With r2SCAN meta-GGA, we obtain for Tc3O8 in Pmma, orthorhombic a calculated density of 5.24 g/cm3, a ΔE vs. competing phases of 13 meV/atom, a cohesive energy per atom of 5.28 eV per atom and a N(EF) of 0.20 per eV per atom.

With r2SCAN meta-GGA, we obtain for Cu2Nb3Hf2 in P4/nmm, tetragonal a calculated density of 10.47 g/cm3, a ΔE vs. competing phases of 21 meV/atom, a cohesive energy per atom of 5.77 eV per atom and a N(EF) of 0.92 per eV per atom.